r2SCAN+rVV10 predicts that orthorhombic Ba₇CuBi₂ [Cmc2₁] (remark: the magnetic order is undecided) has a net magnetic moment of 0.08 μB/atom.

revTPSS gives KMo5SeS9 [P-1] a formation energy of -0.85 eV/atom.

r2SCAN gives Pa3C2As [P63/mmc] a volume of 19.0 Å³/atom.

r2SCAN predicts that monoclinic LaCuOI₂ [P2₁/m] has a formation energy of -1.92 eV/atom.

PBEsol gives tetragonal NiThN₂ [I4/mcm] (compare: mixture) a volume in PBEsol of 12.43 Å³ per atom and a formation energy in PBEsol of -1.007 eV per atom.

r2SCAN gives tetragonal Ta₄Mo₃C₈ [I4/mmm] a volume of 11.2 Å³/atom.

r2SCAN+rVV10 gives Hf2PS2 [R-3m] a bulk modulus of 53 GPa.

r2SCAN predicts that rhombohedral KTi₃C₂O₂ [R3̄m] has a density of 4.43 g/cm³, an energy above competing phases of 32 meV/atom, a cohesive energy of 6.32 eV/atom and a states at Fermi level of 0.15 per eV per atom.

r2SCAN gives cubic Ti₂RuSn [F4̄3m] a net magnetic moment of 0.50 μB/atom.

r2SCAN gives trigonal Mn₃Ru₆Sn₂Sb [P3̄m1] a net magnetic moment of 0.00 μB/atom.

HSEsol predicts that trigonal Ba₂₃HgSb₈(BO₃)₈ [P3m1] has a net magnetic moment of 0.00 μB/atom.

r2SCAN predicts that the (010) surface of orthorhombic Al₂Te₃ [Cmc2₁] has a surface energy of 0.28 J/m2.